Computed values

CrCuAl₂ (P4/mmm), substitutional Ti impurity at the Cr site, substitution level 1/8 | SevenNet-l3i5 (machine-learned potential) (remark: doubtful: it relaxed to a cell whose proportions differ from the given one's by over 8%) | energy of substitution -0.60 eV
Mo3Se4 (R-3), C substituting for Se (3-fold site), 1 in 16 | r2SCAN | energy of substitution 2.87 eV
Mo₄Cr₃ (Cmmm), substitutional W impurity at the Mo site (14-fold site), substitution level 1/16 | HSE06 | energy of substitution 0.07 eV
CaCuO₂ (P4/mmm), substitutional Bi impurity at the Ca site, substitution level 1/8 | SOGGA | energy of substitution 3.67 eV